Task: estimate the r2SCAN result for Cd3Hg3Se2Te3S (Cm).
Answer: volume 32 Å³ per atom

Q: What does r2SCAN+rVV10 give for Z-phase TaCrN (P4/nmm) (ε_biax = +0.75% in the (001) plane)?
A: The volume is 11 Å³ per atom.